First-principles data

HSE06-D3(BJ)//r2SCAN+rVV10 gives the etch step (*Si)2(*SiF)SiF + CF3(g) → (*Si)(*SiF)SiF(CF3) + *Si• (CF3• breaking the Si-Si back bond) on fluorine-passivated Si(100)-2×1 surface with one fluorine atom on each dimer atom (cell area 1.18 nm²) (remark: this method missed its lab check on barriers; a lower path may exist; for an etchant aimed at that atom, though a free one may go elsewhere; semilocal DFT tends to lower or remove radicals' barriers) a ΔE‡ relative to the adsorbed reactants of 0.60 eV, an energy of the transition state with respect to the infinitely separated reactants of 0.44 eV, a reverse barrier of 0.89 eV and a largest energy rise from any state to a later one on the reaction profile (overall barrier) of 0.60 eV.

r2SCAN+rVV10 gives the reaction Si-Si + HBr → Si-Br + H-Si of one molecule with one Si-Si bond in amorphous SiO_x network with stoichiometry x = 1.75 (represented by Si40O70) (transition state, at a typical 2.38 Å Si–Si bond, attacked Si bonded to 3 O and 1 Si, leaving Si to 3 O and 1 Si at 107°, 108° and 118° to the bond) (remark: the glass is a bond-switching model; other bonds change too) a Bader charge on Si at the site of attack of 3.00 e, an atoms-in-molecules (AIM) net charge of the leaving silicon of 2.86 e, a partial charge (Bader) on the molecule's Br of -0.44 e and a Bader charge of the transferred hydrogen of -0.53 e.

RPBE//rev-vdW-DF2 gives the reaction MoH2Cp2* → MoHCp2* + H* on Mo(321) precovered with 1.8 (Cp) per nm² (supercell area of 1.67 nm²) (remark: any barrier to entering the layer is left out) an apparent activation barrier, referenced to the gas-phase reactant of -0.26 eV.

r2SCAN-D4//ωB97X-D3(BJ) predicts that the gas-phase reaction SiH2I2 + HBr → SiHBrI2 + H2 (remark: the same calculation in ωB97M-V missed its lab check on activation energies) has an enthalpic barrier at 298 K from infinitely separated reactants along the singlet reaction path of 130.5 kJ/mol.

ωB97M-V/SMD//B3LYP-D4 gives Si-H bond cleavage in SiH(SiH3)F-H (Si cluster model) by aqueous HF (plus 3 explicit H2O, etchant conc. 1 M, proceeding associatively) (remark: this method missed its lab check) a free energy of the pre-reaction complex with respect to the isolated reactants at 25 °C of 25.9 kJ/mol, a G_rel of the intermediate (adduct, 25 °C, separated reactants as reference) of 31.4 kJ/mol, a ΔG(TS2, Si–H cleavage + H transfer) vs. separated reactants at 25 °C of 58.3 kJ/mol and a relative free energy of the product complex (PC) at 25 °C, with the sum of the isolated reactants set to zero of -67.8 kJ/mol.

harmonic transition-state theory on rev-vdW-DF2 gives the reaction AlH3(N(CH3)3)* → AlH3* + N(CH3)3* on Al-terminated Al3Ti(110) precovered with 10.0 Cl per nm² (supercell area of 1.4 nm²) (remark: this method missed its lab check on clean surfaces' barriers; the surface itself rearranges; an adsorbed state may be short-lived; it may split as it lands; the layer has a lower arrangement that the search missed; the barrier may be too high, as the path starts above the reactants' lowest state; the saddle has no imaginary mode on a rigid slab; the layer rearranges into a higher form than its reference, and a lower one may exist; may include a further rebuilding of the surface; may be too fast, as any rise to the separated fragments isn't counted) a log10 k_fwd (s⁻¹) at 200 °C of -7.4, a log10 k_fwd (s⁻¹) at 300 °C of -3.7 and a log10 k_fwd (s⁻¹) at 400 °C of -1.1.

RPBE ΔSCF on r2SCAN+rVV10 geometries predicts that a surface Co atom (bonded to 9 Co, and to O of the adsorbate; 0.1 Å above the adsorbate-free surface's top heavy atom; one of 3 alike) beside intact adsorbed CF3COOH on bare Co(0001) surface (surface coverage 1.19 nm⁻²) (remark: its lab check passed, but had no case like this; its calibration, in a metal, may not carry over; about the mean of a spin-split line) has a Co 2p3/2 binding energy (referenced to the Fermi level, calibrated to one measured line) of 778.08 eV.

ωB97M-V//r2SCAN+rVV10 predicts that the reaction Al(DME)* + 3 F* → Al vacancy + AlF3(DME)(g) (DME = 1,2-dimethoxyethane) at a top Al atom (originally bonded to 6 F) on 6-coordinate surface site on α-AlF3(01-12) (1.92 nm² supercell) (remark: not checked against measurements) has an energy change on desorption of the etch product of 6.59 eV.